{"compound": "ordered Mg0.5Zn0.5O", "space_group": "P-3m1", "system": "under uniaxial strain of -1.2% in the [11-20] direction", "method": "DFT-PBEsol", "remark": "without LO-TO splitting", "highest zone-center phonon [cm-1]": 647}
{"compound": "Y-Sc-Fe compound YScFe4", "space_group": "F-43m", "system": "(001)-plane biaxial strain: -1.5%", "method": "PBE+rVV10L", "magnetic moment [μB/atom]": 0.89}